Computed values

## gaseous V(vinyl)Cl3, name: trichloro(vinyl)vanadium
CCSD(T)//ωB97X-D3(BJ) results
remark: not checked against measurements; a large triples correction
IE_v: 8.55 eV
electron affinity at the fixed neutral geometry: 2.85 eV
adiabatic electron affinity (EA_a): 3.28 eV
VDE (anion): 3.71 eV

## gaseous SnF4(py), name: tetrafluoro(pyridine)tin
r2SCAN-D4//ωB97X-D3(BJ) results
remark: not checked against measurements
IE_v: 10.70 eV
ionization energy (adiabatic, cation in loosely held pieces): 9.93 eV
electron affinity at the fixed neutral geometry: 0.88 eV
adiabatic electron affinity (EA_a): 1.47 eV
VDE (anion): 2.83 eV

## gaseous SiCl3(dmp), name: trichloro(3-dimethylaminopropyl)silane
ωB97M-V//ωB97X-D3(BJ) results
remark: not checked against measurements
IE_v: 8.62 eV
adiabatic ionization energy (AIE): 7.74 eV
adiabatic electron affinity (EA_a): 0.28 eV
VDE (anion): 2.20 eV

## gaseous RuFCl, name: chlorofluororuthenium
CCSD(T)//ωB97X-D3(BJ) results
remark: not checked against measurements
IE_v: 10.31 eV
adiabatic ionization energy (AIE): 10.16 eV
electron affinity at the fixed neutral geometry: 2.24 eV
adiabatic electron affinity (EA_a): 2.32 eV
VDE (anion): 2.41 eV

## gaseous Ir(NO), name: nitrosyliridium
CCSD(T)//ωB97X-D3(BJ) results
remark: not checked against measurements; includes a large, rough spin-orbit shift
IE_v: 8.44 eV

## gaseous SiMe2I, name: iododimethylsilicon
B2GP-PLYP-D3(BJ)//ωB97X-D3(BJ) results
remark: not checked against measurements
IE_v: 7.56 eV
adiabatic ionization energy (AIE): 6.58 eV
electron affinity at the fixed neutral geometry: 0.91 eV
adiabatic electron affinity (EA_a): 1.73 eV
VDE (anion): 2.35 eV

## gaseous GeO(OH), name: hydroxooxogermanium
CCSD(T)//ωB97X-D3(BJ) results
remark: not checked against measurements
IE_v: 10.57 eV
adiabatic ionization energy (AIE): 9.22 eV
electron affinity at the fixed neutral geometry: 2.86 eV
adiabatic electron affinity (EA_a): 3.05 eV
VDE (anion): 3.25 eV

## gaseous GaH(OiPr), name: hydrido(isopropoxo)gallium
CCSD(T)//ωB97X-D3(BJ) results
remark: not checked against measurements
IE_v: 7.76 eV
adiabatic ionization energy (AIE): 6.79 eV
electron affinity at the fixed neutral geometry: 1.03 eV
adiabatic electron affinity (EA_a): 1.62 eV
VDE (anion): 2.02 eV

## gaseous TeBr3, name: tellurium tribromide
PBE0-D3(BJ)//ωB97X-D3(BJ) results
remark: not checked against measurements
IE_v: 8.69 eV
adiabatic ionization energy (AIE): 7.62 eV
electron affinity at the fixed neutral geometry: 2.90 eV
adiabatic electron affinity (EA_a): 3.66 eV
VDE (anion): 3.79 eV

## gaseous MnO2Cl, name: chlorodioxomanganese
PBE0-D3(BJ)//ωB97X-D3(BJ) results
remark: not checked against measurements; the double hybrid and the other functionals disagree; a ground state's spin is unsure
IE_v: 11.24 eV
adiabatic ionization energy (AIE): 11.06 eV
adiabatic electron affinity (EA_a): 3.46 eV

## gaseous CF3OCHF2, name: difluoromethyl trifluoromethyl ether
CCSD(T)//ωB97X-D3(BJ) results
IE_v: 13.89 eV

## gaseous SbFBr, name: bromofluoroantimony
CCSD(T)//ωB97X-D3(BJ) results
remark: not checked against measurements
IE_v: 8.34 eV
adiabatic ionization energy (AIE): 8.28 eV
electron affinity at the fixed neutral geometry: 1.51 eV

## gaseous Si(tBu)F3, name: (tert-butyl)trifluorosilane
r2SCAN-D4//ωB97X-D3(BJ) results
remark: not checked against measurements
IE_v: 10.47 eV
adiabatic ionization energy (AIE): 9.49 eV

## gaseous Ir(PH3), name: (phosphine)iridium
ωB97M-V//ωB97X-D3(BJ) results
remark: not checked against measurements
IE_v: 7.40 eV
adiabatic ionization energy (AIE): 7.26 eV
electron affinity at the fixed neutral geometry: 0.41 eV

## gaseous NF, name: nitrogen monofluoride
PBE0-D3(BJ)//ωB97X-D3(BJ) results
remark: not checked against measurements
IE_v: 12.89 eV
adiabatic ionization energy (AIE): 12.38 eV
adiabatic electron affinity (EA_a): 0.09 eV
VDE (anion): 0.51 eV

## gaseous Ge(tBu)Cl3, name: (tert-butyl)trichlorogermane
B2GP-PLYP-D3(BJ)//ωB97X-D3(BJ) results
remark: not checked against measurements
IE_v: 10.34 eV
adiabatic ionization energy (AIE): 9.47 eV
adiabatic electron affinity (EA_a): 1.14 eV
VDE (anion): 2.80 eV